First-principles data

Formula & Case & Theory & Remark & Thermodynamic charge transition level ε(+2/+1) referenced to the SnO valence band maximum [eV] & CTL (+2/+1) depth below the SnO CBM [eV] & Defect level (+2/+1) above E$_{V}$ of a-Al$_{2}$O$_{3}$ [eV] & Energy from the +2/+1 transition level up to the amorphous Al$_{2}$O$_{3}$ CBM [eV] \\
\hline
V_O defect in the vicinity of the interface between a-Al$_{2}$O$_{3}$ and the (001) surface of SnO & at a depth of 3.8 Å in amorphous Al$_{2}$O$_{3}$ from interface 2, 3-fold coordinated by Al & HSE06+D3(BJ) & one site in one model; one charge is only metastable; a nearby site is lower; a lower state of another sort isn't counted; not converged with the cell's size; a lower structure may be missing; this method missed its lab check & -1.04 & 1.28 & 2.32 & 3.11 \\